Computed values

Task: estimate the HSE06 ΔSCF on r2SCAN+rVV10 geometries result for a surface Ta atom (bonded to 6 O; 3.8 Å below the adsorbate-free surface's top heavy atom) beside the adsorbed product of the step O-H* + O-Ta(NtBu)(NEt2)2* → (O)2Ta(NtBu)(NEt2)* + HNEt2 (earlier: Ta(NtBu)(NEt2)3 binds at O-H and loses NEt2 as HNEt2) on amorphous Ta2O5 with 4.7 OH per nm² (coverage 0.79 per nm²) (remark: its lab check passed, but had no case like this; one small patch, and a learned potential made the glass; the surface is metastable, as it has a lower form; the product may have lower forms; less sure for a transition metal in a compound).
Answer: Ta 4f7/2 binding energy shift relative to the substrate peak -0.08 eV